{"compound": "Zn6P3BrCl2", "space_group": "P31m, trigonal", "method": "PET-OMat-S+D3(BJ) (machine-learned potential)", "remark": "doubtful: the cell and its end members may not have kept one structure", "energy of mixing from Zn2PBr and Zn2PCl in the P3m1 structure [meV/atom]": -0.446}